Simulation summary

When Sc2HfRh2 (space group P-3m1) is calculated with r2SCAN meta-GGA, the D_calc is 8.006 g/cm³, the avg. NN distance rNN is 2.748 Å, the lattice parameter along the a axis is 4.456 Å, the lattice parameter c is 5.719 Å and the ⟨d⟩ from the Rh site to its 11 NNs is 2.876 Å.
As measured, unstrained Ge3N4 (γ, spinel, Fd-3m) has a density of 6.57 g/cm³. We ran HSE06 hybrid DFT on γ-Ge3N4 (-1% [001] uniaxial strain) and found that its D_calc is 6.648 g/cm³, its avg. NN distance rNN is 1.909 Å, its minimum first-shell distance around Ge is 1.885 Å, its distance from Ge to its farthest first-shell neighbor is 1.987 Å and its average Poisson strain is 0.305 %.
We ran r2SCAN meta-GGA on SrScAgTe3 (space group Cmcm) and found that its D_calc is 5.863 g/cm³, its avg. NN distance rNN is 2.892 Å, its lattice parameter along the a axis is 4.344 Å, its cell length b is 14.55 Å, its lattice parameter c is 11.17 Å and its average distance from the Te site to its first coordination shell is 2.987 Å.
We ran r2SCAN meta-GGA on CoRhIn2O8 (space group P-1) and found that its D_calc is 6.465 g/cm³, its avg. NN distance rNN is 1.909 Å, its lattice parameter along the a axis is 4.736 Å, its cell length b is 5.379 Å, its lattice parameter c is 5.530 Å and its average nearest-neighbor distance around Rh (CN = 6) is 1.947 Å.
We ran r2SCAN meta-GGA on Al5N2P2As (space group Imm2) and found that its D_calc is 3.099 g/cm³, its avg. NN distance rNN is 2.162 Å, its lattice parameter along the a axis is 3.630 Å, its cell length b is 3.631 Å, its lattice parameter c is 24.37 Å and its average distance from the Al site to its first coordination shell is 2.183 Å.
When Ca5MgSSe5 (space group Cm) is calculated with r2SCAN meta-GGA, the D_calc is 3.648 g/cm³, the avg. NN distance rNN is 2.840 Å, the lattice parameter along the a axis is 7.143 Å, the cell length b is 12.35 Å, the lattice parameter c is 7.139 Å and the ∠(a, c) of the conventional cell is 109.7 deg.
We ran r2SCAN meta-GGA on LaZrZnCd (space group I4/mmm) and found that its D_calc is 7.120 g/cm³, its avg. NN distance rNN is 3.041 Å, its lattice parameter along the a axis is 5.018 Å, its lattice parameter c is 15.11 Å and its ⟨d⟩ from the La site to its 14 NNs is 3.467 Å.
We ran r2SCAN meta-GGA on MgHf2Ir3 (space group P4/mmm) and found that its D_calc is 15.92 g/cm³, its avg. NN distance rNN is 2.761 Å, its lattice parameter along the a axis is 3.149 Å, its lattice parameter c is 10.07 Å and its ⟨d⟩ from the Hf site to its 12 NNs is 2.913 Å.
When Ru2Si3 (orthorhombic Ru2Ge3 type, Pbcn) is measured, the density is 6.96 g/cm³ (X-ray density). When Ru2Si3 (space group I4/mmm) is calculated with r2SCAN meta-GGA, the D_calc is 7.377 g/cm³, the avg. NN distance rNN is 2.507 Å, the lattice parameter along the a axis is 3.115 Å, the lattice parameter c is 13.29 Å and the ⟨d⟩ from the Si site to its 14 NNs is 2.735 Å.
We ran r2SCAN meta-GGA on CaTi2Ir2 (space group I4/mmm) and found that its D_calc is 8.913 g/cm³, its avg. NN distance rNN is 2.685 Å, its lattice parameter along the a axis is 4.232 Å, its lattice parameter c is 10.82 Å and its ⟨d⟩ from the Ti site to its 4 NNs is 2.541 Å.
We ran r2SCAN meta-GGA on BaSrCa2O2S2 (space group P3m1) and found that its D_calc is 3.380 g/cm³, its avg. NN distance rNN is 2.393 Å, its lattice parameter along the a axis is 4.186 Å, its lattice parameter c is 12.99 Å and its average distance from the Ca site to its first coordination shell is 2.138 Å.
We ran r2SCAN meta-GGA on In3Al2As2Bi3 (space group Imm2) and found that its D_calc is 6.145 g/cm³, its avg. NN distance rNN is 2.696 Å, its lattice parameter along the a axis is 4.460 Å, its cell length b is 4.490 Å, its lattice parameter c is 31.71 Å and its ⟨d⟩ from the Bi site to its 4 NNs is 2.805 Å.